Calculations on cubic cesium tin(IV) iodide (No. 225) with r2SCAN+rVV10 with independent particles and r2SCAN+rVV10's gap, at long wavelengths yield a long-wavelength birefringence in the independent-particle approximation of 0.000 and an index of refraction n(λ → ∞) at the independent-particle level of 2.31.
Calculations on monoclinic Ba$_8$Ti$_3$SiS$_{16}$ (No. 6) with r2SCAN with independent particles and HSE06's gap, at long wavelengths yield a long-wavelength birefringence in the independent-particle approximation of 0.012 and an index of refraction n(λ → ∞) at the independent-particle level of 2.22.
Calculations on trigonal Ba$_3$In$_2$UO$_9$ (No. 164) with r2SCAN+rVV10 with independent particles and HSE06's gap, at long wavelengths yield a long-wavelength birefringence in the independent-particle approximation of 0.020 and an index of refraction n(λ → ∞) at the independent-particle level of 2.02.
With r2SCAN with independent particles and HSE06's gap, at long wavelengths, we obtain for KY(TeO3)2 (Pnma) a long-wavelength birefringence in the independent-particle approximation of 0.095 and an index of refraction n(λ → ∞) at the independent-particle level of 1.86.
Calculations on BaS3 (P-421m) with r2SCAN+rVV10 with independent particles and HSE06's gap, at long wavelengths yield a long-wavelength birefringence in the independent-particle approximation of 0.137 and an index of refraction n(λ → ∞) at the independent-particle level of 2.39.
Calculations on orthorhombic KCuS (No. 62) with r2SCAN+rVV10 with independent particles and HSE06's gap, at long wavelengths yield a long-wavelength birefringence in the independent-particle approximation of 0.328 and an index of refraction n(λ → ∞) at the independent-particle level of 1.94.
With r2SCAN+rVV10 with independent particles and HSE06's gap, at long wavelengths, we obtain for Janus SnSeS a long-wavelength birefringence in the independent-particle approximation of 0.118 and an index of refraction n(λ → ∞) at the independent-particle level of 2.85.
Calculations on RbBrF6 (R-3m) with r2SCAN with independent particles and HSE06's gap, at long wavelengths yield a long-wavelength birefringence in the independent-particle approximation of 0.017 and an index of refraction n(λ → ∞) at the independent-particle level of 1.70.
With r2SCAN with independent particles and HSE06's gap, at long wavelengths, we obtain for orthorhombic AgMoO$_2$(AsO$_4$) (No. 61) a long-wavelength birefringence in the independent-particle approximation of 0.169 and an index of refraction n(λ → ∞) at the independent-particle level of 2.09.
With r2SCAN+rVV10 with independent particles and HSE06's gap, at long wavelengths, we obtain for rhombohedral NaSnI$_3$ (No. 161) a long-wavelength birefringence in the independent-particle approximation of 0.029 and an index of refraction n(λ → ∞) at the independent-particle level of 2.41.
Calculations on monoclinic TcSO$_6$F (No. 14) with r2SCAN+rVV10 with independent particles and HSE06's gap, at long wavelengths yield a long-wavelength birefringence in the independent-particle approximation of 0.287 and an index of refraction n(λ → ∞) at the independent-particle level of 1.93.
With r2SCAN+rVV10 with independent particles and HSE06's gap, at long wavelengths, we obtain for rhombohedral Li$_2$Sn$_2$Te$_3$ (No. 166) a long-wavelength birefringence in the independent-particle approximation of 0.265 and an index of refraction n(λ → ∞) at the independent-particle level of 4.00.